At the PBEsol level, Zr2SiN4 (space group Imma) shows an effective mass of electrons of 0.36 m_0.

According to PET-OMat-S (machine-learned potential), MnFePtCo (space group P4mm) (+1.2% biaxial strain in the (100) plane) has an energy difference ΔE with respect to the unstrained lattice of 2.678 meV per atom and an average in-plane stress (σ_xx + σ_yy)/2 (tensile > 0) of 2.664 GPa.

At the PBE level, Cd₄SeTe₃ (space group R3m) (at 6 GPa) shows a computed energy band gap of 0.5 eV.

At the PBE level, SnSi₅C₆ (space group Pm) shows an effective mass of electrons of 0.30 m_0.

According to PBEsol, CuAu-ordered Ga₂PAs has a lowest zone-center optical phonon frequency (negative if imaginary) of 87.16 cm⁻¹.

According to r²SCAN, elpasolite Rb₂KCrF₆ has a maximum spin magnetic moment on a single atom of 2.870 μ_B.

Experimentally, La2O3 (P-3m1) has a band gap of 5.5 eV. According to PBE, La2O3 (space group P-4m2) has a computed energy band gap of 2.1 eV.

According to PBEsol, Hf2SiN4 (space group Cc) has a computed energy band gap of 2.2 eV.